We ran r2SCAN+U on BaCoPtO4 (Pmmn, #59) and found that its net magnetization is 0.0 μB/atom.

When V7WO16 (Cm, #8) is calculated with r2SCAN+U, the net magnetization is 0.4 μB/atom.

We ran r2SCAN on Fe4Be21B3 (R-3m, #166) (remark: the magnetic order is undecided) and found that its net magnetization is 0.1 μB/atom.

When Sc2O2Se (P-3m1, #164) is calculated with r2SCAN+rVV10, the net magnetization is 0.0 μB/atom.

When In7Si (Pm) is calculated with r2SCAN, the net magnetization is 0.0 μB/atom.

We ran r2SCAN+U+rVV10 on CsLiCo2Si4O10F2 (C2/m, #12) (remark: the magnetic order is undecided) and found that its net magnetization is 0.3 μB/atom.

We ran r2SCAN on calcite-type magnesium carbonate and found that its net magnetization is 0.0 μB/atom.

When Ti7CrAl24 (P4/mmm, #123) is calculated with r2SCAN (remark: the magnetic order is undecided), the net magnetization is 0.1 μB/atom.

We ran r2SCAN on Cs4CI3 (Cmmm, #65) and found that its net magnetization is 0.0 μB/atom.

When LaCu2InO5 (Pna21, #33) is calculated with r2SCAN, the net magnetization is 0.0 μB/atom.

We ran r2SCAN on Ga5RuO4 (P2/m, #10) and found that its net magnetization is 0.0 μB/atom.

We ran r2SCAN on CuWO3 (Cmmm) and found that its net magnetization is 0.0 μB/atom.

We ran r2SCAN+rVV10 on RhZrTe4 (P21/m, #11) and found that its net magnetization is 0.0 μB/atom.

We ran r2SCAN+rVV10 on hexagonal dinickel phosphide and found that its net magnetization is 0.0 μB/atom.

We ran HSE06 on MnRu2O6 (P-31m, #162) (remark: the magnetic order is undecided) and found that its net magnetization is 0.1 μB/atom.

When PtO(OH)2 (P212121, #19) is calculated with r2SCAN, the net magnetization is 0.0 μB/atom.

We ran r2SCAN+rVV10 on Mn3InGaAs4 (Pm, #6) (remark: the magnetic order is undecided) and found that its net magnetization is 1.2 μB/atom.

We ran r2SCAN on Ca3Co5Al2Si5 (Pmm2, #25) and found that its net magnetization is 0.0 μB/atom.

When HgNb2O6 (Pbcn) is calculated with r2SCAN, the net magnetization is 0.0 μB/atom.

We ran r2SCAN on Hf2SiO6 (C2/c, #15) and found that its net magnetization is 0.0 μB/atom.

We ran r2SCAN+rVV10 on CoTa2S6 (P21/m) and found that its net magnetization is 0.0 μB/atom.

When YThAu2InSn (P-4m2, #115) is calculated with r2SCAN, the net magnetization is 0.0 μB/atom.

When Cu2Hg2SnSe5 (P21212, #18) is calculated with r2SCAN+rVV10, the net magnetization is 0.0 μB/atom.

When CuCrTiO4 (Cm, #8) is calculated with r2SCAN+U (remark: the magnetic order is undecided), the net magnetization is 0.0 μB/atom.

When Y2Sc4Rh3B6 (P6/mmm, #191) is calculated with r2SCAN, the net magnetization is 0.0 μB/atom.

We ran r2SCAN+rVV10 on zirconyl nitrate (C2/c, #15) and found that its net magnetization is 0.0 μB/atom.

We ran r2SCAN+U on Sr2YMnO5 (P-421m, #113) (remark: the magnetic order is undecided) and found that its net magnetization is 0.4 μB/atom.

We ran r2SCAN+rVV10 on RhSiSe3Cl (C2/m) and found that its net magnetization is 0.0 μB/atom.

We ran r2SCAN on Ba2HfReN5 (I4/mmm, #139) and found that its net magnetization is 0.0 μB/atom.

We ran r2SCAN+U on Ni3NbO6 (Pna21, #33) (remark: the magnetic order is undecided) and found that its net magnetization is 0.1 μB/atom.

When Nb2SiO5 (C2/c) is calculated with r2SCAN, the net magnetization is 0.0 μB/atom.

When LuScCr4Si4 (P21/m, #11) is calculated with r2SCAN, the net magnetization is 0.0 μB/atom.